Computed values

optB88-vdW predicts that HgZn$_{4}$Se$_{3}$STe (space group Pm) (remark: doubtful: it includes the strain energy of another functional's geometry) has a mixing energy relative to HgZn$_{4}$Se$_{4}$Te and HgZn$_{4}$S$_{4}$Te in the R3m structure of 5.233 meV atom⁻¹.